Computed values

r2SCAN+rVV10 predicts that SmB7O16H8 in P-1 has a nearest-neighbour bond length d(H–O) of 0.97 Å, a nearest-neighbour bond length d(B–O) of 1.35 Å and a nearest-neighbour bond length d(Sm–O) of 2.39 Å.
DFT-r2SCAN predicts that Sc2Ni2Si (scandium nickel silicide) in Immm (remark: metallic, and in good metals electrons carry most of the heat) has a κel at room temperature from the Wiedemann–Franz relation of 24 W/(m·K), a bulk/shear modulus ratio of 2.76, a P-wave velocity VP of 6.14 km s⁻¹, a transverse elastic wave velocity vt of 3.03 km s⁻¹, a mean sound velocity vm of 3.41 km s⁻¹, a Debye temperature θD of 409 K and a lower limit of lattice thermal conductivity of 1.1 W/(m·K).
r2SCAN+rVV10 gives Y8CP3Te4 in R-3m an ε1 at 633 nm of 9.2 and an imaginary permittivity ε″ at 633 nm of 6.6.
DFT-r2SCAN predicts that intermetallic FeIr3Zn2 in Cmmm has an average atomic basin volume of iron from Bader analysis of 9.1 Å3, an average atomic basin volume of iridium from Bader analysis of 17.6 Å3 and an average atomic basin volume of zinc from Bader analysis of 9.5 Å3.
DFT-r2SCAN predicts that intermetallic LaYCo10 in Pmmm has a La magnetic moment of -0.26 μ_B and an Y magnetic moment of -0.25 μ_B.
DFT-r2SCAN gives K3NaHf2O6 (potassium sodium hafnium oxide) in C2/m an electron effective mass for density of states calculations of 2.0 mₑ, a NC (300 K) of 7.1e+19 per cm³, an energy separation to the next conduction band of 0.50 eV, a hole eff. mass of 3.8 mₑ, a density-of-states mass md* for holes of 11 mₑ and a valence band effective density of states Nv at room temperature of 9.2e+20 per cm³.
DFT-r2SCAN predicts that intermetallic ScRhSn in P63/mmc has an atomic volume of 18.5 A^3/atom.
r2SCAN+rVV10 gives BaLa2PtTe5 (barium lanthanum platinum telluride) in P4/mbm an electron effective mass for density of states calculations of 0.42 mₑ, a NC (300 K) of 6.7e+18 per cm³, an energy separation to the next conduction band of 0.54 eV, a hole eff. mass of 1.4 mₑ, a density-of-states mass md* for holes of 2.4 mₑ and a valence band effective density of states Nv at room temperature of 9.5e+19 per cm³.
r2SCAN+U predicts that Mn3O2F4 in C2/m has an effective mass of holes in a direction inclined at 4° to [10−1] of 3.3 mₑ, a hole effective mass along [010] of 6.5 mₑ and an effective mass of holes in a direction inclined at 19° to [101] of 7.0 mₑ.
DFT-r2SCAN predicts that Ba4MgIn2 in R-3m has an ε1 at 633 nm of 3.2 and an imaginary permittivity ε″ at 633 nm of 15.
r2SCAN+rVV10 predicts that KBePuSe3 in P21/m has a calculated bandgap energy of 0.68 eV.
DFT-r2SCAN gives LaMgCu2Zn in I-4m2 a zinc 3d occupation number per atom of 10 and a band center ε_3d − EF of occupied Zn states of -7.33 eV.
DFT-r2SCAN gives intermetallic La2CoSn4 in Amm2 an average QTAIM charge of La of 1.44 e, an average QTAIM charge of Co of -0.45 e and an average QTAIM charge of Sn of -0.61 e.
r2SCAN+rVV10 predicts that LaVSe4 (lanthanum vanadium selenide) in P-1 has a hole effective mass at 5 degrees from the crystallographic a direction of 0.67 mₑ, an effective mass of holes in a direction inclined at 7° to [011] of 1.7 mₑ and an effective mass of holes in a direction inclined at 8° to [01−1] of 2.8 mₑ.
r2SCAN+U shifted to the HSE06 gap predicts that Cr3Li3SiO8 in R-3m has a photon energy at which the direct absorption coefficient reaches 1 μm⁻¹ of 5.21 eV, a calculated absorption onset relative to the band gap of 0.23 eV, a photon energy at which the direct absorption coefficient reaches 10 μm⁻¹ of 5.41 eV, a direct-transition absorption coefficient α(589 nm) of 0.00 per μm and an ideal solar conversion efficiency of a 0.5 micron thick PV cell without phonon-assisted absorption of 0.0 %.
DFT-r2SCAN gives CrLaOS2 in Pnma an electron effective mass for density of states calculations of 1.9 mₑ, a NC (300 K) of 6.5e+19 per cm³, an energy distance to the next-lowest conduction band with the same spin orientation of 0.00 eV, an energy of the opposite-spin conduction band minimum above the CBM of 0.09 eV, a hole eff. mass of 1.1 mₑ and a density-of-states mass md* for holes of 1.5 mₑ.
r2SCAN+rVV10 predicts that Sb2Se in C2/m has an ωp of 5.68 eV, a vF,rms of 10.4 ×10⁵ m/s, a λ × ρ0 of 17.0 ×10⁻¹⁶ Ω m², a ħω_p,min of 3.73 eV, a maximum plasma frequency of 6.83 eV and a ρ × λ (best axis) of 12.8 ×10⁻¹⁶ Ω m².
r2SCAN+rVV10 predicts that Cs3BaMg2Br9 (cesium barium magnesium bromide) in P-3m1 has an average atomic basin volume of cesium from Bader analysis of 40.8 Å3, an average atomic basin volume of barium from Bader analysis of 26.3 Å3, an average atomic basin volume of magnesium from Bader analysis of 6.0 Å3 and an average atomic basin volume of bromine from Bader analysis of 40.8 Å3.
DFT-r2SCAN predicts that ZnZr8N4 (zinc zirconium nitride) in I4/m has an atomic volume of 16.2 A^3/atom.
DFT-r2SCAN predicts that La3CoIn in P63/mmc has a nearest-neighbour bond length d(La–Co) of 2.75 Å and a nearest-neighbour bond length d(La–In) of 3.50 Å.
DFT-r2SCAN gives Sn5O25P6 in R-3 an electron band mass of 1.10 mₑ.
DFT-r2SCAN predicts that intermetallic LaSc3Ni8 in P3m1 has a ρ × λ (worst axis) of 27.0 ×10⁻¹⁶ Ω m².
r2SCAN shifted to the HSE06 gap gives ZnLiNaP2O7 in C2221 a long-wavelength limit of the optical refractive index n∞ of 1.56, an electronic part of the relative permittivity (εel) of 2.42, an optical constant n at 589 nm of 1.57, a Δn(λ → ∞) of 0.016, a Δn(589 nm) of 0.016 and a reciprocal dispersive power of 78.
DFT-r2SCAN predicts that ZrNbBi in I4/mmm has an electronic DOS at the Fermi energy of 0.52 per eV per atom.
DFT-r2SCAN gives LiAsTeO6 in P-31c a magnitude of CQ(As) of 14.7 MHz, a max. NQR freq. (As) of 7.36 MHz, a Vzz(Te) of 5.51 ×10²¹ V/m², an asymmetry parameter η of the Te EFG tensor of 0.00, a Vzz(O) of -12.5 ×10²¹ V/m² and an asymmetry parameter η of the O EFG tensor of 0.84.
DFT-r2SCAN predicts that intermetallic Hf2Co4Ga3 in C2/m has a log-log slope of magnetic moment versus volume of 1.59 and a hydrostatic bulk modulus of 148 GPa.
r2SCAN+rVV10 shifted to the HSE06 gap gives C16H26NiO2S4 in P-1 a long-wavelength limit of the optical refractive index n∞ of 1.76, an electronic part of the relative permittivity (εel) of 3.09, an optical constant n at 589 nm of 1.80, a Δn(λ → ∞) of 0.251, a Δn(589 nm) of 0.291 and a reciprocal dispersive power of 24.
r2SCAN+rVV10 predicts that Na2CaHgSb2 in Pmc21 has a nearest-neighbour bond length d(Hg–Sb) of 2.86 Å, a nearest-neighbour bond length d(Na–Sb) of 3.07 Å and a nearest-neighbour bond length d(Ca–Sb) of 3.17 Å.
r2SCAN+U gives Sr2HfVO6 (strontium hafnium vanadium oxide) in C2/m a mean V spin moment together with the spin it induces in its surroundings of 1 μ_B.
DFT-r2SCAN predicts that intermetallic Ca2VIr3 in P63/mmc has a 400–700 nm absorption cross section per volume of a sphere in water in the small-particle limit of 15 μm²/μm³ and a 700–1350 nm absorption cross section per volume of a sphere in water in the small-particle limit of 3.9 μm²/μm³.
r2SCAN+rVV10 gives Y8Ge3PTe4 in R-3m an average QTAIM charge of Y of 1.74 e, an average QTAIM charge of Ge of -2.12 e, an average QTAIM charge of P of -1.98 e and an average QTAIM charge of Te of -1.41 e.
DFT-r2SCAN gives 193Ir Mössbauer spectroscopy of intermetallic BaIr2In8 in C2/m an Ir isomer shift relative to Ir metal of -0.69 mm/s.